AcHO2 (P21/m, #11), (100) surface, film thickness 13.0 Å / LDA / VBM depth below vacuum: 4.73 eV
InGaAsSb (Cm), (010) surface, 4.3 Å film / HSE06 / VBM depth below vacuum: 5.40 eV